DFT results

Crystal  Case  Theory  Average bond length for the stretching mode [Å]
α-cristobalite SiO2(101) surface with 4.9 single silanol groups per nm²  band of the symmetric C-H stretch of CH3 bonded to Si (3 modes per cell) at the reacting site before the step O-SiMe3* + BCl3 → O-BCl2* + SiMe3Cl (earlier: SiMe3(NMe2) binds at O-H and loses NMe2 as HNMe2), 1.6 nm² cell  DFT-PBEsol  1.104